Simulation summary

When a Zn atom (bonded to 5 O; to 4 O without the defect; 3.16 Å from the defect) at interstitial H (charge -1; as a hydroxyl; nearest metals Ga at 2.2 Å, Ga at 2.5 Å, Ga at 2.7 Å, Zn at 2.8 Å and In at 3.0 Å) in amorphous InGaZnO4 (a-InGaZnO4) is calculated with HSE06 on r2SCAN geometries (remark: such values missed their lab check; a learned potential made the glass; metals trap two of the electrons, and in HSE06 such forms are almost never as stable as charge +1; includes a lasting rearrangement of the glass), the zinc-67 quadrupolar coupling C_Q is 16.4 MHz.